Computed values

[PET-OMAD-S+D3(BJ) (machine-learned potential)] Al2SnIBr5 (space group P1): bulk modulus = 13 GPa